DFT results

Crystal, Symmetry, System, Method, Remark, ΔHf (EF = E_VBM + Eg/2) [eV]
sodium borohydride, "P42/nmc, #137", "silicon substituting for boron, in equilibrium with the host's decomposition products", r2SCAN with HSE06 band edges, further charges may be stable, 1.68
AgZnAsO4, "I-4, #82", "silicon substituting for arsenic, in equilibrium with the host's decomposition products", r2SCAN with HSE06 band edges, further charges may be stable, 1.61
Cu2In2SeS3, "C2, #5", "indium on the copper site, in the growth limit that most favours this defect", r2SCAN with HSE06 band edges, further charges may be stable, 0.60
cassiterite (tin dioxide), -, "ruthenium substituting for tin, in the growth limit that most favours this defect", r2SCAN with HSE06 band edges, -, 0.15